PBEsol + Boltzmann transport with a constant relaxation time gives Chevrel-phase TlMo6Se8 (r2SCAN structure) (remark: the same calculation in r2SCAN missed its lab check on Hall coefficients for a constant mean free path; a component's sign depends on the scattering that is assumed) a low-field Hall coefficient R0 for H ∥ a at T = 295 K of 2.25 ×10⁻¹⁰ m³/C, an ordinary weak-field Hall coefficient at 295 K with the field along the c axis (negative for electron-like carriers) of 1.11 ×10⁻¹⁰ m³/C and an ordinary ⟨RH⟩ (295 K, B → 0, orientation average) of 1.87 ×10⁻¹⁰ m³/C.
HSE06 (partly with r2SCAN force constants) + T-matrix and Boltzmann transport predicts that an oxygen interstitial (O_i) in cubic aluminium phosphide (charge -2, no free-carrier scattering, 1e20 defects/cm³) (remark: the same calculation in r2SCAN missed its lab check on dopants that give free carriers; the defect's scattering is probably a little low) has a lattice thermal conductivity κL at 200 K of 70.8 W/(m K), a lattice thermal conductivity κL at 400 K of 39.2 W/(m K) and a lattice thermal conductivity κL at 600 K of 28.2 W/(m K).
r2SCAN+rVV10 on rescaled r2SCAN geometries predicts that N trapped at a vacancy of Pt in platinum dialuminide (Fm-3m) (N next to 4 Al, including the vacancy's formation, N taken from N2 gas, removed Pt referred to the pure element) (remark: not checked against measurements) has a dissolution energy neglecting zero-point vibrations of 2.22 eV and a zero-point-corrected dissolution energy (zero-point term from r²SCAN) of 2.22 eV.
PBE0-D3(BJ)//ωB97X-D3(BJ) gives the gas-phase dissociation EtCHO → CH3CHCHO + H (parent molecule: propanal) (remark: not checked against measurements) a ΔE_diss(0 K) of 3.60 eV.
r2SCAN+rVV10//rev-vdW-DF2 gives CH3CH(CH2)CH3 detachment on Al/Sc-terminated Al3Sc(111) (Al(CH3CH(CH2)CH3)(acac) → Al(acac) + CH3CH(CH2)CH3, all species adsorbed) (acac: acetylacetonate) (remark: the same calculation in rev-vdW-DF2 missed its lab check) an energy barrier for the surface reaction from the adsorbed initial state of 1.15 eV.
r2SCAN gives interstitial C solute at the (111) twin interface in NiSi with the MnP structure (0.88 solute atoms per nm²) a minimum C-Si distance of 1.90 Å, a minimum C-Ni distance of 1.98 Å and a solute-induced expansion normal to the boundary (relative to the clean boundary) of 0.03 Å.
r2SCAN predicts that a Zn atom (bonded to 5 O; to 4 O without the defect; 3.99 Å from the defect) at an O vacancy holding one H (charge +1; as H on metal; the missing O was bonded to 2 In and 2 Zn; nearest metals Zn at 2.0 Å, Zn at 2.1 Å, In at 2.1 Å, In at 2.4 Å and Zn at 3.4 Å) in a-InZnO (In:Zn = 1:2) (remark: such values missed their lab check; a learned potential made the glass) has a C_Q (e²qQ/h) of ⁶⁷Zn of -15.5 MHz and an asymmetry parameter of the nuclear quadrupole interaction of 0.89.
PBEsol on HSE06 geometries gives the vacancy–boron complex (V_Ge–B_Ge) in diamond-cubic germanium (at the measured lattice, charge 0, spin 1/2, about Cs symmetry, nucleus: Ge with 3 Ge at 2.47 to 2.54 Å, 3.61 Å from the atom with the most spin, mean of 2 alike) (remark: sensitive to the k-mesh) a Voronoi atomic spin population ρ of 0.029 electrons.
r2SCAN predicts that the Σ3 (110)/(114)[1-10] asymmetric tilt grain boundary in bcc Fe (remark: r2SCAN probably overstates its magnetism; a lower structure may exist) has a shortest distance between two iron atoms of 2.36 Å.
LAK with a full core hole on r2SCAN geometries predicts that an O atom (neighbours Ga at 1.82 Å (which has 4 O), In at 2.19 Å (5 O), In at 2.22 Å (5 O)) in a-InGaZnO4 (low density, 4.75 g/cc) (defect-free, quenched sample 4, 1 eV broadening, energy scale calibrated to ZnO's measured peak) (remark: such values missed their lab check; a learned potential made the glass) has an O K-edge onset energy (σ = 0.25 Mb) of 531.54 eV, an O K-edge XAS centroid (528–548 eV) of 538.23 eV, an O K-edge XANES peak energy (peak 1 of 4) of 532.7 eV, an O K-edge absorption peak energy (2nd of 4 peaks) of 535.6 eV, an energy of the 3rd of 4 peaks in the O K-edge XAS spectrum of 542.7 eV and an O K-edge XANES peak energy (peak 4 of 4) of 546.0 eV.
r2SCAN+rVV10 gives one CO2 molecule in amorphous SiO2 network averaging 1/6 OH group per Si atom (model stoichiometry Si36O75H6) (remark: not checked against measurements; the glass is a bond-switching model; in some cells a lower path may be missing) a median permeation activation energy EP (5 cells, maximum along the most favorable pathway through the glass, measured from the free gas) of 0.46 eV, an E_perm incl. ZPE (top of easiest path through the glass vs. free gas, median of 5 cells) of 0.50 eV, an energy barrier for diffusion along the easiest path through the glass (highest point minus lowest-energy site, median of 5 supercells) of 0.94 eV and a ZPE-corrected diffusion barrier (highest point on the lowest-barrier path through the glass, relative to the most stable site, median of 5 cells) of 0.95 eV.
ωB97X-D3(BJ) gives gaseous RhH(SiH3)(hfac)(CO) (hfac: hexafluoroacetylacetonate) an electric dipole moment of 1.10 D.
RPBE on r2SCAN+rVV10 geometries predicts that one Ga atom on free-standing monolayer graphene with three missing atoms forming a trivacancy (remark: the same calculation in r2SCAN+rVV10 missed its lab check) has a binding energy at the most stable site, relative to the free atom (positive = bound) of 3.73 eV and a most favourable site energy, adatom on the perfect sheet taken as zero of -3.25 eV.
ωB97M-V//PBE0-D3(BJ) in PySCF predicts that the gas-phase reaction TaCl4(NHEt) → TaCl4(NH2) + C2H4 (remark: not checked against measurements) has a reaction enthalpy at 298 K of 74.0 kJ/mol.
ωB97X-D3(BJ) gives gaseous PS2⁻ (singlet, anion of: phosphorus disulfide) a P(center)–S(ligand) distance of 1.965 Å and an angle between two P–S bonds of 115 deg.
rev-vdW-DF2 with HSE06 band edges gives a niobium-on-cerium substitution (Nb_Ce) in fluorite cerium dioxide (with the pure elements as reservoirs) (remark: not checked against measurements) a formation energy for EF in the middle of the band gap of 2.07 eV and an equilibrium charge state for a mid-gap Fermi level of 1 e.
CCSD(T)//ωB97X-D3(BJ) predicts that the dissociative attachment process e + MoHCl2 → Cl⁻ + MoHCl in the gas phase (remark: not checked against measurements) has a 0 K thermochemical limit for the reaction of 0.40 eV.
r2SCAN gives an O atom (bonded to 1 Ga and 3 Zn; 3.73 Å from the defect) at interstitial H (charge -1; as a hydroxyl; nearest metals Zn at 2.4 Å, Ga at 2.4 Å, Zn at 2.4 Å, Zn at 2.7 Å and Zn at 2.7 Å) in a-GaZnO (Ga:Zn = 1:2) (remark: such values missed their lab check; a learned potential made the glass; metals trap two of the electrons, and in HSE06 such forms are almost never as stable as charge +1; the sign means little, as η is near 1) a ¹⁷O quadrupole coupling C_Q (eQV_zz/h) of -2.53 MHz and an asymmetry parameter of the nuclear quadrupole interaction of 0.96.
optB88-vdW//r2SCAN+rVV10 predicts that the reaction CF3C2H4SH → C3H4F3S* + H* (by S-H scission, on the surface's metal atoms) on clean TiN(100) surface (1.16 nm² cell) (remark: r2SCAN+rVV10 missed its lab check on barriers; a structure isn't fully relaxed) has a transition-state energy relative to the adsorbed state of 0.58 eV and a transition-state level, with the zero of energy at the separated reactants of -0.39 eV.
r2SCAN+rVV10 predicts that the reaction MoCl5 → MoCl4* + Cl* at a full inhibitor layer of butanethiol (bound by BuSH → C4H9S* + ½ H2; 5.7 per nm²) on bare (0001) face of ruthenium (1.57 nm² cell) (remark: not checked against measurements; the inhibitors move aside, over an unknown barrier; the top may be a constrained point on the way into the layer) has a transition-state level, with the zero of energy at the separated reactants of 0.31 eV and an ETS(inhibited) − ETS(uninhibited), each at its best site of 6.13 eV.
HSE06 on r2SCAN geometries predicts that an O atom (bonded to 2 In and 1 Ga; 3.45 Å from the defect) at interstitial H (charge -1; as H on metal; nearest metals Ga at 1.6 Å, In at 2.5 Å, Ga at 3.0 Å, Ga at 3.2 Å and Ga at 3.5 Å) in a-InGaO (In:Ga = 1:5) (remark: such values missed their lab check; a learned potential made the glass; usually not the lowest form at this charge) has a ¹⁷O quadrupole coupling C_Q (eQV_zz/h) of 5.01 MHz.
r2SCAN gives the 18 In atoms in a-InZnO (In:Zn = 1:3) (defect-free, quenched sample 2) (remark: not checked against measurements; a learned potential made the glass) an initial-state σ(ΔEB) of In 1s across atoms of 0.22 eV, a lowest initial-state In 1s BE shift relative to the site average of -0.43 eV and a max. initial-state In 1s BE shift (vs. the mean of these In atoms) of 0.37 eV.
r2SCAN predicts that a titanium-on-molybdenum substitution (Ti_Mo) in molybdenum disilicide (I4/mmm) (remark: not checked against measurements; may not be converged with the cell's size) has an E_sol(Ti), μ_Ti = E_bulk(Ti), μ_Mo = E_bulk(Mo) of 0.43 eV.
ωB97X-D3(BJ) predicts that gaseous GaCl2(dmp)⁺ (doublet, cation of: dichloro(3-dimethylaminopropyl)gallium) has a Ga(center)–Cl(ligand) distance of 2.103 Å, a Ga(center)–C(ligand) distance of 2.312 Å, a Ga–N separation of 2.010 Å, a C-Ga-Cl bond angle (min.) of 103 deg, a max. bond angle C-Ga-Cl of 104 deg and a C–Ga–N interatomic angle of 87 deg.